Calculated properties

calcium metavanadate (space group C2/m), oxygen vacancy migration, ion charge: -2, path: the easiest; r2SCAN on a learned potential's paths; diffusion energy barrier: 0.24 eV